First-principles data

orthorhombic Y2Zr2O7 (Amm2, orthorhombic) was studied in HSE06, where its calculated band gap equals 4.59 eV.
Within r²SCAN+U, rhombohedral NaGaCr2O4 (R3m, rhombohedral) is found to have a calculated band gap of 0.00 eV.
tetragonal Tb3Cr3Ge2Te2 (P4mm, tetragonal) was studied in r²SCAN (remark: 4f levels left out), where its calculated band gap equals 0.00 eV.
calciborite (CaB2O4) (Pccn, orthorhombic) was studied in an optimally tuned hybrid, where its calculated band gap equals 9.77 eV.
tetragonal Zn4BeO5 (I-4, tetragonal) was studied in r²SCAN, where its calculated band gap equals 1.93 eV.
Within HSE06, antiperovskite Rb3AuO is found to have a calculated band gap of 1.03 eV.
La6Gd2O11 (P-3m1) was studied in r²SCAN, where its calculated band gap equals 0.79 eV.
Within r²SCAN, cubic V7Mn8Ge (Pm-3m, cubic) is found to have a calculated band gap of 0.00 eV.